With r²SCAN+rVV10, we obtain for the etch step F2(g) → F (on a further Si and a further Si) + F (on the site's neighbour Si), with the surface's Si-Si parted (the first reaction of F2 near the Si-Si back bond of (*Si)2(*SiH)SiH; biaxially strained by -2%) on Si(100)-(2×1), with one H on each dimer atom (1.14 nm² cell) (remark: its k-points omit Γ, so the gap may be too wide) a calculated gap of the thin slab with its surface states (before the step) of 1.65 eV and a calculated gap of the thin slab with its surface states (with the products adsorbed) of 1.22 eV.
With r²SCAN+rVV10, we obtain for the reaction N-H* + ZnEt2 → N-ZnEt* + C2H6 (first ligand exchange) on aminated monoclinic HfO2(001), with 3.8 bridging NH2 and 3.8 bridging OH per nm² (1.06 nm² cell) a calculated gap of the thin slab with its surface states (before the step) of 4.23 eV, a calculated gap of the thin slab with its surface states (at the transition state) of 3.37 eV and a calculated gap of the thin slab with its surface states (after the step, with any gaseous product gone) of 3.90 eV.
Calculations on the reaction O-AlMe(OiPr)* + H2 → O-AlH(OiPr)* + CH4 (co-reactant's ligand exchange; following O-H* + AlMe2(OiPr) → O-AlMe(OiPr)* + CH4; the grafted Al is bonded to one O and one OH of the surface) on SiO2(101) (α-cristobalite, 4.9 single silanols/nm²) (1.63 nm² surface cell) with HSE06-D3(BJ)//r²SCAN+rVV10 yield a calculated gap of the thin slab with its surface states (before the step) of 6.22 eV, a highest occupied level of the slab (before the step, relative to vacuum) of -7.50 eV, a lowest unoccupied level of the slab (before the step, relative to vacuum) of -1.28 eV, a calculated gap of the thin slab with its surface states (at the transition state) of 5.25 eV, a calculated gap of the thin slab with its surface states (after the step, with any gaseous product gone) of 6.43 eV and a highest occupied level of the slab (after the step, with any gaseous product gone, relative to vacuum) of -7.74 eV.
Calculations on the reaction N-H* + N-Ta(NH2)4* → (N)2Ta(NH2)3* + NH3 (condensation; following N-H* + TaCl5 → N-TaCl4* + HCl and then N-TaCl4* + NH3 → N-TaCl3(NH2)* + HCl and then N-TaCl3(NH2)* + NH3 → N-TaCl2(NH2)2* + HCl and then N-TaCl2(NH2)2* + NH3 → N-TaCl(NH2)3* + HCl and then N-TaCl(NH2)3* + NH3 → N-Ta(NH2)4* + HCl; the grafted Ta is bonded to one NH of the surface) on β-Si3N4(0001) with 6.0 NH2 and 6.0 NH per nm² (1.50 nm² cell) with HSE06-D3(BJ)//r²SCAN+rVV10 (remark: may be largely strain) yield a calculated gap of the thin slab with its surface states (after the step, with any gaseous product gone) of 4.21 eV, a highest occupied level of the slab (after the step, with any gaseous product gone, relative to vacuum) of -5.10 eV and a lowest unoccupied level of the slab (after the step, with any gaseous product gone, relative to vacuum) of -0.89 eV.